Simulation summary

Task: estimate the LAK + Boltzmann transport with a constant mean free path result for Chevrel-phase NaMo6Se8 (at the r2SCAN equilibrium geometry) (remark: the same calculation in r2SCAN missed its lab check).
Answer: ordinary weak-field Hall coefficient at 295 K (negative if electron-like) (field along a) 14.0 ×10⁻¹⁰ m³/C, ordinary weak-field Hall coefficient at 295 K (negative if electron-like) (field along c) 7.06 ×10⁻¹⁰ m³/C and ordinary weak-field Hall coefficient at 295 K (negative if electron-like) (averaged over directions) 11.7 ×10⁻¹⁰ m³/C

Q: What does scalar-relativistic r2SCAN give for a pair of neutral N and Al atoms in vacuum (energetically most favorable electronic state identified)?
A: The highest occupied orbital energy (0.3 Å apart) is -8.52 eV, the highest occupied orbital energy (0.35 Å apart) is -7.63 eV, the highest occupied orbital energy (0.4 Å apart) is -6.78 eV, the highest occupied orbital energy (0.45 Å apart) is -6.20 eV, the highest occupied orbital energy (0.5 Å apart) is -5.87 eV and the highest occupied orbital energy (0.6 Å apart) is -5.66 eV.

Task: estimate the LAK on r2SCAN geometries result for an O atom (bonded to 2 Ga and 1 Zn at 1.85 to 1.94 Å) in amorphous InGaZnO4 (a-InGaZnO4) (quenched sample no. 5, free of defects) (remark: such values missed their lab check; a learned potential made the glass).
Answer: quadrupole coupling C_Q of ¹⁷O 4.90 MHz

Q: What does HSE06 on r2SCAN geometries give for an In atom (neighbours O at 2.09, 2.12, 2.17 and 2.44 Å; nearest metal Ga at 2.96 Å; 4.09 Å from the defect) with the most spin in its sphere at an O vacancy holding one H (charge 0; as H on metal; the missing O was bonded to 3 Ga; nearest metals Ga at 1.8 Å, Ga at 1.9 Å, Ga at 2.2 Å, Ga at 3.3 Å and In at 3.9 Å) in indium gallium oxide (amorphous, 1 In per 5 Ga) (remark: a learned potential made the glass; the structure isn't a minimum in HSE06; this form is never the stable one in HSE06)?
A: The net s spin on the atom (in its PAW sphere) is 0.196 electrons, the net p spin on the atom (in its PAW sphere) is 0.082 electrons and the net d spin on the atom (in its PAW sphere) is 0.010 electrons.

Q: What does ωB97M-V//ωB97X-D3(BJ) give for the gas-phase dissociative electron attachment e⁻ + SiHMe2 → SiMe2⁻ + H (remark: not checked against measurements)?
A: The thermochemical threshold energy at 0 K is 2.35 eV.

Q: What does r2SCAN meta-GGA give for Si on In's site in bixbyite In2O3 in Ia-3 (charge +1, on the In site with 6 O at 2.18 Å, atom: In with 6 O at 2.11 to 2.31 Å, 3.3 Å from the defect)?
A: The Bader charge of In (ground state) is 1.92 e and the change in the Bader charge of In (from the perfect crystal) is -0.01 e.

Task: estimate the r2SCAN+rVV10//rev-vdW-DF2 result for the reaction CH2NH(a) → CH2N(a) + H(a) on RhSi(011) in the MnP structure with Si termination (axes b < a < c) (remark: the same calculation in rev-vdW-DF2 missed its lab check).
Answer: activation barrier from the adsorbed reactant 1.14 eV and energy of the transition state relative to the gas-phase reactant -0.55 eV

Task: estimate the DD-r2SCAN result for the Mg_{Hf}-Cu_{i} complex in monoclinic HfO2 in P21/c (global-minimum configuration found for each charge state) (remark: not checked against measurements).
Answer: transition level above valence band (+1/0) 1.44 eV, pressure coefficient of the transition level's height above the valence band (+1/0) 4 meV/GPa and pressure coefficient of the transition level's depth below the conduction band (+1/0) 4 meV/GPa

Task: estimate the DD-PBE0 on HSE06 geometries result for In on Si's site next to interstitial C in diamond cubic Si in Fd-3m (charge 0, spin 1/2, about Cs symmetry, nucleus: Si with 1 C at 1.83 Å, 3 Si at 2.33 to 2.48 Å and 1 In at 2.74 Å, 1.83 Å from the atom with the most spin) (remark: sensitive to the k-mesh).
Answer: net spin on the atom (in its Voronoi cell) 0.016 electrons

Task: estimate the rev-vdW-DF2//r2SCAN+rVV10 result for SF6 adsorbed on Si0.5Ge0.5(100)-(2×1), with one H on each dimer atom (coverage 0.82 per nm², reacted: split into SF4 (unbound) and 2 × F (on Si), 2 S-F bonds opened) (remark: not checked against measurements; one random arrangement of the alloy; other products may be lower).
Answer: reactive adsorption energy from the gas (negative if exothermic) -3.86 eV

Task: estimate the PBEsol on r2SCAN+rVV10 geometries result for TiO2 in the anatase structure ((100) film at +3% biaxial strain, space group Imma, the ideal anatase cell's axes) (remark: this method missed its lab check).
Answer: optical permittivity along a 7.13, optical permittivity along b 6.48 and optical permittivity along c 6.21

Q: What does RPBE ΔSCF on r2SCAN+rVV10 geometries give for an N atom (bonded to 2 C and Si, and to Ru of the surface) of intact adsorbed SiMe3(NMe2) on pristine RuAl (110) facet (adsorbed at an areal density of 1.00/nm²) (remark: its lab check passed, but had no case like this)?
A: The core-level N 1s binding energy (from the Fermi level, calibrated to one measured line) is 399.34 eV.

Task: estimate the ωB97M-V/SMD//B3LYP-D4 result for the aqueous oxidation of the Si-H bond of Si-H at a corner of a ten-atom cage cut from silicon and capped with H, as on a (111) face (a cluster model of silicon) by peracetic acid (one-step oxidation, [etchant] = 1 M, 3 extra explicit H2O) (remark: this method missed its lab check; the change with temperature is unreliable; B3LYP-D4 and ωB97M-V disagree, so the saddle may be misplaced; probably too high, as this functional overestimates saddles with a long O-O bond).
Answer: Gibbs energy barrier at 80 °C (largest rise from the reactants or any minimum reached first) 148.1 kJ/mol and log10 of the Eyring rate per bond in s⁻¹ (80 °C, 1 mol/L of etchant) -9.0

Q: What does ωB97M-V//r2SCAN+rVV10 give for MeSH adsorbed on hydroxylated monoclinic ZrO2(-111), with 4.5 bridging OH per nm² (coverage 0.75 per nm², reacted: split into CH3S (on Zr) and H (on O), 1 S-H bond opened) (remark: not checked against measurements; other products may be lower)?
A: The reactive adsorption energy from the gas (negative if exothermic) is -0.93 eV.

Task: estimate the DFT (PBEsol) result for the Al_{i} defect in wurtzite GaN in P63mc (net charge +3 e).
Answer: distance from Al to N (the 3 nearest N) 1.89 Å, stretching force constant between Al and N (the 3 nearest N) 8.5 eV/Å², distance from Al to Ga (the 3 nearest Ga) 2.42 Å, stretching force constant between Al and Ga (the 3 nearest Ga) 8.4 eV/Å², distance from Al to N (the 4th to 6th nearest N) 2.49 Å and stretching force constant between Al and N (the 4th to 6th nearest N) -2.2 eV/Å²

Q: What does RPBE//rev-vdW-DF2 give for the surface reaction Ta(CH3CH(CH2)CH3)I4(ads) → Ta(CH3C(CH2)CH3)I4(ads) + H(ads) on Al-terminated Al3Ta(110) (remark: this method puts whole depositions too far uphill)?
A: The reaction energy (each species adsorbed separately) is 0.82 eV.

Task: estimate the r2SCAN+rVV10//PBE0-D3(BJ) result for the gas-phase reaction Al(C2H5)2(EtCp) → Al(C2H5)2(CH3) + cyclo[C(CH2)CHCHCHCH] (remark: not checked against measurements).
Answer: reaction enthalpy at 298 K 163.8 kJ/mol

Q: What does LAK on r2SCAN geometries give for an O atom (bonded to 2 Ga and 1 Zn; 2.85 Å from the defect) at an O vacancy holding one H (charge +1; as H on metal; the missing O was bonded to 3 Ga; nearest metals Ga at 1.7 Å, Ga at 1.8 Å, Ga at 2.2 Å, Ga at 3.5 Å and Ga at 3.5 Å) in amorphous Ga-Zn oxide (Ga:Zn = 5:1) (remark: such values missed their lab check; a learned potential made the glass)?
A: The quadrupole coupling C_Q of ¹⁷O is 4.60 MHz.

Task: estimate the ωB97M-V//ωB97X-D3(BJ) result for gaseous RhFCl⁻ (anion of: chlorofluororhodium).
Answer: ground-state spin multiplicity 3

Q: What does transition-state theory on r2SCAN+rVV10 give for one Kr atom in organosilicate glass (SiCOH) with CH2 as a quarter of its bridges (modelled as Si32C16O48H32) (at one cell's bottleneck, in a ring of 10 Si, 3 C and 7 O atoms, centred 1.6 Å from the nearest atom of the undisturbed glass, closest contact Kr to H 2.42 Å) (remark: not checked against measurements; the glass is a bond-switching model; may hold only below about 10^5 Pa; uncertain by an order of magnitude or more; a real film may be far more permeable)?
A: The log10 of the permeability in mol/(m s Pa) (that cell's, dilute gas, 25 °C) is -39.6.

Q: What does DFT (PBEsol) give for the tetragonal polymorph of Hf0.5Zr0.5O2 (P42/nmc) (εxx = εyy = -3% referred to the polar phase's (111) plane, this phase's own lowest-energy orientation, one SQS realization, Hf16Zr16O64) (remark: not checked against measurements; the tetragonal cell is distorted, and is tetragonal only on average)?
A: The mean optical permittivity is 5.05.

Task: estimate the ωB97M(2)//PBE0-D3(BJ) result for the gas-phase reaction ZrI4 → ZrI3 + I (remark: not checked against measurements).
Answer: bond dissociation enthalpy at 298 K 331.2 kJ/mol

Task: estimate the r2SCAN meta-GGA result for a freestanding (110) thin film (t = 0.68 nm) of Ir in Fm-3m (slab of 5 atomic layers, ordered N adlayer (9.5 atoms/nm²) on the top surface, 300 K, transport along [1-10]) (remark: not checked against measurements; the adsorbed layer is unstable against desorbing as molecules).
Answer: ballistic conductance per width (Fermi level shifted by -0.2 eV) 11.1 G₀/nm, ballistic conductance per width (Fermi level shifted by -0.1 eV) 11.0 G₀/nm, ballistic conductance per width (Fermi level shifted by +0.1 eV) 12.4 G₀/nm and ballistic conductance per width (Fermi level shifted by +0.2 eV) 12.9 G₀/nm

Q: What does r2SCAN+rVV10 give for the reaction Si-O + HF → Si-F + H-O of one molecule with one Si-O bond in densified amorphous SiO2 (at one 1.63 Å bond picked as typical, with the attacked Si bonded to 4 O, and the leaving O to 2 Si at an angle of 131° to the bond) (remark: this method missed its lab check on reaction energies; the glass is a bond-switching model)?
A: The reaction energy (from the free gas and the empty glass, negative if favourable) is 0.32 eV.

Q: What does r2SCAN+rVV10 give for the reaction Si-CH3 + NH3 → Si-NH2 + CH4 of one molecule with one Si-CH3 bond in hydrogenated amorphous silicon carbide (SiC:H) with 42% H (modelled as Si40C44H60) (at one 1.89 Å bond picked as typical, with the attacked Si bonded to 4 C, and the leaving C to 3 H and 1 Si at angles of 111°, 111° and 112° to the bond, with the molecule beside it, before it reacts) (remark: the glass is a bond-switching model)?
A: The distance from the attacked Si to the leaving C is 1.90 Å, the distance from the attacked Si to the molecule's N is 3.64 Å, the distance from the molecule's N to the transferred H is 1.02 Å and the distance from the leaving C to the transferred H is 2.83 Å.

Q: What does optB88-vdW//r2SCAN+rVV10 give for phenol adsorbed on bare Cu(111) slab (in-plane cell area 0.88 nm²) (remark: not checked against measurements)?
A: The molecular adsorption energy (negative if bound) is -0.75 eV.

Task: estimate the DD-PBE0 on HSE06 geometries result for the V_{C}-V_{Si} complex in 4H-SiC in P63mc (4H polytype, charge -1, spin 1/2, on the quasi-cubic site of C and the quasi-cubic site of Si, about Cs symmetry, nucleus: Si with 4 C at 1.80 to 1.92 Å, 4.84 Å from the atom with the most spin, mean of 2 alike) (remark: the isotropic part lacks core polarization).
Answer: isotropic ²⁹Si hyperfine coupling a 3.80 MHz and axial ²⁹Si hyperfine coupling b (A∥ = a + 2b) -0.71 MHz

Task: estimate the ωB97X-D3(BJ) result for gaseous Ti(NH2)3(NMe2)⁻ (doublet, anion of: triamido(dimethylamido)titanium).
Answer: Hirshfeld charge on the Ti atom 0.37 e, Hirshfeld charge on each amido ligand -0.32 e, Hirshfeld charge on the dimethylamido ligand -0.40 e, Hirshfeld spin population on the Ti atom 0.89, Hirshfeld spin population on each amido ligand 0.03 and Hirshfeld spin population on the dimethylamido ligand 0.03

Task: estimate the HSE06 on r2SCAN+rVV10 geometries result for monolayer PtS2 on a polar monolayer of α-In2Se3 (2×2 on √3×√3 cells, rotated by 30°, the polar layer strained to fit, as the polar layer's dipole switches from away from PtS2 to toward it) (remark: not checked against measurements).
Answer: change in the mean electrostatic potential at PtS2's atoms relative to the polar layer's 1.341 V

Q: What does LDA on r2SCAN+rVV10 geometries give for a ferroelectric Pca2_1 HfO2(001) film sandwiched between Nb(110) electrodes under short-circuit conditions (abrupt single-domain model, 8 cation planes across the film, bcc Nb lattice-matched to the film by strain, cubic fluorite as the polarization reference) (remark: the same calculation in r2SCAN+rVV10 missed its lab check; includes any change in the interface's bonding)?
A: The change in the electron barrier on polarization switching (pointing away from the electrode minus toward it) is -0.24 eV.

Task: estimate the ωB97X-D3(BJ) result for gaseous Si(OH)2(OMe) (name: dihydroxo(methoxo)silicon).
Answer: shortest Si-O distance (center to ligand) 1.637 Å, longest Si-O distance (center to ligand) 1.648 Å, smallest O-Si-O angle 107 degrees and largest O-Si-O angle 109 degrees

Q: What does PBE0-D3(BJ)//ωB97X-D3(BJ) give for the gas-phase ion-pair formation e⁻ + GeMe3(StBu) → GeMe3⁺ + StBu⁻ + e⁻ (remark: not checked against measurements)?
A: The thermochemical threshold energy at 0 K is 7.67 eV.